DFT results

Ag4Al (Immm), at 5 GPa | HSE06 hybrid DFT | density of electronic states g(E) within roughly 0.2 eV on either side of the Fermi level 0.204 states/eV per atom
Y4S (R-3m) | optB88-vdW | density of electronic states g(E) within roughly 0.2 eV on either side of the Fermi level 1.202 states/eV per atom